Computed values

N2(ads) → 2 N(ads) on Mo(110) covered with 5.3 CN nm⁻², 1.12 nm² cell / harmonic transition-state theory on RPBE//rev-vdW-DF2 (remark: the layer rearranges into a higher form than its reference, and a lower one may exist) / log10 of the site-normalized backward rate constant in s⁻¹ at unit coverages, 300 °C -10.3
rhombohedral perovskite LaAlO3, oxygen–aluminum divacancy (VO–VAl), in its lowest form at each charge / HSE06 hybrid DFT (remark: rough, as the host's stress is far from linear; the supercell may bias an open shell's anisotropy; not checked against measurements) / hydrostatic strain-induced shift in formation energy for charge state q = -2 at ΔV/V = -1.5%, with EF at the valence band maximum 84 meV / hydrostatic strain-induced shift in formation energy for charge state q = -2 at ΔV/V = +1.5%, with EF at the valence band maximum -102 meV / strain-induced shift in formation energy under +2% in-plane biaxial strain on (001), q = -2, EF = E_VBM -482 meV / change in defect formation energy at -1% strain under uniaxial stress along [100] for charge state -2, most favorable orientation, Fermi level at the VBM -169 meV / change in defect formation energy at +1% strain under uniaxial stress along [100] for charge state -2, most favorable orientation, Fermi level at the VBM -139 meV
bixbyite In2O3 in Ia-3, cubic, substitutional Be impurity at the In site (BeIn), on the In site with 6 O neighbours at a mean 2.19 Å, net spin 1 μB at charge 0 and 0 μB at charge -1 / HISS (remark: the same atoms are lower as another defect) / ΔQ (0/-1) 3.23 amu^½ Å / maximum displacement of any atom between the q = 0 and q = -1 geometries 0.17 Å
Si(110), with one F on each top Si atom, etch step (*Si)(*SiF)2SiF + MeOH(g) → (*Si)(*SiF)2Si(OCH3) + HF(g) (MeOH replacing F), 1.25 nm² cell / RPBE//r2SCAN+rVV10 (remark: not checked against measurements) / ΔE_ads prior to reaction (< 0 when bound) 0.07 eV / net energy change from isolated reactants to isolated products 0.37 eV / energy of the adsorbed products relative to the separated reactants 1.01 eV / E_des of the gaseous product -0.65 eV
wurtzite GaN alloyed with Gd at 16.7% of the cation sites, (0001) film at 0% biaxial strain, one quasi-random Ga40Gd8N48 cell / r2SCAN meta-GGA (remark: not checked against measurements) / piezoelectric coupling coefficient kt^2 3.8 %
clean (0001) surface of ruthenium, O atom (bonded to H and C, and to Ru of the surface) of intact adsorbed EtOH, coverage 0.99 per nm² / RPBE ΔSCF on r2SCAN+rVV10 geometries / O 1s XPS peak position on a Fermi-referenced binding-energy scale calibrated with one measured line 532.85 eV
the reaction SiCl3* → SiCl2* + Cl* on Si/Ti-terminated C54-TiSi2(131) (axes a < b < c) / rev-vdW-DF2 (remark: not checked against measurements) / ΔE of reaction with adsorbates at infinite separation -1.16 eV
H-covered Ge(001)-2×1, reaction GeH2(g) + H* → GeH3* (insertion in a surface bond) at a surface Ge atom, 2.56 nm² cell / ωB97M-V//r2SCAN+rVV10 with a CCSD(T) cluster correction (remark: not checked against measurements) / adsorption energy of the reactant before it reacts (negative values mean binding) -0.87 eV / overall reaction energy, from the separated reactants to the product -2.25 eV
aqueous cleavage of the Si-Si bond of Si(BH3⁻)(SiH3)(OH)-SiH3 (a cluster model of silicon with boron) by HF2⁻, 3 further explicit waters, etchant at 1 mol/L, direct path with no adduct / DLPNO-CCSD(T)/CBS//B3LYP-D4 plus ωB97M-V/SMD solvation (remark: this method missed its lab check; the change with temperature is unreliable; continuum solvation is poor at so high a charge) / log10(k_Eyring/s⁻¹) per bond at 80 °C with 1 mol/L etchant -2.7
tetragonal (P42/nmc) phase of Hf0.5Zr0.5O2 doped with Al on 18.8% of cation sites, with 4.69% of the O sites vacant for charge compensation, stress-free, one quasi-random Hf13Zr13Al6O61 cell / r2SCAN+rVV10 (remark: the tetragonal cell is distorted, and is tetragonal only on average) / Al effective coordination number 4.7 / average bond length lav of Al 1.848 Å / Hf effective coordination number 6.5 / average bond length lav of Hf 2.126 Å / Zr effective coordination number 6.4 / average bond length lav of Zr 2.133 Å
ordered Hf0.5Zr0.5O2 in Pc, monoclinic, O-H pair (O_i–H_i), an ordered alloy, in its lowest form at each charge / r2SCAN meta-GGA (remark: not checked against measurements) / algebraically smallest eigenvalue of Pij, the elastic dipole tensor, in the -3 charge state with EF at the valence-band edge (positive if the crystal expands) 2.0 eV / intermediate principal double-force moment of the defect (elastic dipole, positive = expansive), charge -3, Fermi level at the top of the valence band 17.6 eV / largest principal value of the elastic dipole tensor in charge state -3 with the Fermi level at the VBM (positive for lattice expansion) 27.2 eV
an isolated pair of neutral Nb and La atoms, lowest electronic state found, relative to the separate atoms / scalar-relativistic ωB97M-V (remark: not checked against measurements) / interaction potential at an internuclear distance of 0.8 Å 633.2 eV / interaction potential at an internuclear distance of 0.9 Å 401.1 eV / interaction potential at an internuclear distance of 1 Å 260.5 eV / interaction potential at an internuclear distance of 1.1 Å 168.5 eV / interaction potential at an internuclear distance of 1.2 Å 109.9 eV / interaction potential at an internuclear distance of 1.3 Å 71.03 eV
hydrogenated amorphous SiC with 42 atomic percent hydrogen (simulated as Si40C44H60), reaction Si-H + HCl → Si-Cl + H2 of one molecule with one Si-H bond, mean over 3 typical bonds / PBE0-D3(BJ) on r2SCAN+rVV10 geometries (remark: barely checked against measurements; the glass is a bond-switching model; probably about 0.2 eV too low, to judge by coupled cluster on molecules) / saddle-point energy (isolated molecule + pristine glass taken as zero) 1.65 eV / ΔE‡ relative to the molecule's lowest minimum beside the bond 1.59 eV
gaseous TiCl, name: titanium monochloride / ωB97M-V without VV10//ωB97X-D3(BJ) (remark: not checked against measurements) / mean static electronic polarizability ⟨α⟩ 15.5 Å³
a free-standing (0001) film of 4 cation layers cut from wurtzite (P63mc) GaN, 2×2 cell, with 3 × (F⁻ added on the positive face and H⁺ added on the negative face) per 35 Å² cell / r2SCAN+rVV10 (remark: not checked against measurements; sensitive to the arrangement of H; the k-mesh can miss a band edge) / ionization energy at the positive polar face 7.61 eV / IP (P⁻ surface) 4.41 eV / electron affinity of the positive polar surface 5.17 eV / electron affinity (EA) on the face with negative polarisation charge 1.97 eV / calculated Eg (counting any surface states) 2.44 eV
aqueous cleavage of the Hf-O bond of Hf(OH)3-OTi(OH)3 (a cluster model of doped or mixed HfO2) by H2O2 (keeping its O-O bond), 3 further explicit waters, etchant at 1 mol/L, an alternative to the lowest path found, a path on which the metal first binds the new group / PBE0-D3(BJ)/SMD//B3LYP-D4 (remark: this method missed its lab check; the metal has fewer neighbors than in many solids, so may react far more easily than its film; the metal may hold too few waters; ωB97M-V's barriers on metals are below measured ones; forms with a further bridge, which can be much lower, were left out) / Δ‡G at 25 °C (greatest increase from the reactants or any preceding local minimum) 70.0 kJ mol⁻¹
gas-phase reaction Cu(dmap)2 + H → Cu(CH3N(CH2)CH2CH(CH3)O)(dmap) + H2, dmap: 1-dimethylamino-2-propoxide / transition-state theory with Eckart tunneling on PBE0-D3(BJ)//ωB97X-D3(BJ) (remark: not checked against measurements; spin-contaminated) / common logarithm of the high-pressure limiting rate coefficient in cm³ molecule⁻¹ s⁻¹ at 100 °C -13.1 / common logarithm of the high-pressure limiting rate coefficient in cm³ molecule⁻¹ s⁻¹ at 200 °C -12.7 / common logarithm of the high-pressure limiting rate coefficient in cm³ molecule⁻¹ s⁻¹ at 300 °C -12.4 / common logarithm of the high-pressure limiting rate coefficient in cm³ molecule⁻¹ s⁻¹ at 400 °C -12.2
reaction cyclo[CH(Si)CHCHCHCH]* → (Cp)* + Si* on Sc/Si-terminated ScSi(010) (axes c < a < b) / harmonic transition-state theory on rev-vdW-DF2 (remark: this method missed its lab check on barriers; the program warned about an electronic state; the saddle has no imaginary mode on a rigid slab) / log10 of the site-normalized backward rate constant in s⁻¹ at unit coverages, 300 °C -1.3
amorphous In-Ga-Zn oxide (In:Ga:Zn = 1:1:2), O atom (bonded to 3 In and 1 Zn; 2.73 Å from the defect) at interstitial H (charge -1; as H on metal; nearest metals Zn at 1.7 Å, In at 1.9 Å, Zn at 2.7 Å, Ga at 2.9 Å and Zn at 3.4 Å) / LAK on r2SCAN geometries (remark: such values missed their lab check; a learned potential made the glass; usually not the lowest form at this charge; includes a lasting rearrangement of the glass) / ¹⁷O QCC (C_Q) -1.36 MHz
C1 Mo1 in P-6m2, hexagonal, vacancy-mediated Ru diffusion, on C's site, paired with a vacancy of C / RPBE on r2SCAN geometries (remark: not checked against measurements; an upper bound; activation energies built on it missed their lab check) / in-plane migration barrier, (001) plane 2.84 eV / upper-bound activation energy for migration in three dimensions 4.19 eV / highest saddle-point energy for solute jumps, relative to the most stable solute–vacancy pair 1.00 eV
bare Rh(111), reaction MoCl5 → MoCl4* + Cl* (dissociative adsorption), 0.99 nm² cell / r2SCAN+rVV10 (remark: r2SCAN+rVV10's magnetism here may be an artefact) / zero-point correction to Ea from the adsorbed state -0.01 eV / zero-point correction to ETS, with the separated reactants as the zero of energy 0.01 eV / zero-point correction to E_ads before reaction 0.02 eV / difference in zero-point energy between the product and the separated reactants (product minus reactants) 0.01 eV
the aqueous cleavage of the Si-Ge bond of SiH2F-GeH3 (a cluster model of SiGe) by F⁻, 3 further explicit waters, etchant at 1 mol/L, associative path / LC-ωPBE-D3(BJ)/SMD//B3LYP-D4 (remark: this method missed its lab check; in ωB97M-V/SMD it lies below a neighboring minimum, so is no barrier from that side) / free energy of the second transition state (formation of the Si–O bond) relative to the isolated reactants at 25 °C 57.1 kJ mol⁻¹
the second transition state in the aqueous cleavage of the Si-N bond of Si(OSi(OH)3)(OH)2-NHSiH3 (a cluster model of nitride with silica on it) by OH⁻, 3 further explicit waters, etchant at 1 mol/L, associative path; at this point: H transfer / ωB97M-V/SMD//B3LYP-D4 / Si–N(leaving group) Wiberg bond index 0.49 / IAO atomic charge at the Si centre 1.84 e / net atomic charge of the leaving N from IAO population analysis -1.05 e
C1 Si1 in F-43m, cubic, O_Si at the (111) CTB, a rotation twin, charge 0 / HSE06 on r2SCAN geometries (remark: not checked against measurements; the reference site may not be converged) / segregation energy at the site closest to the fault plane (negative = bound) -0.003 eV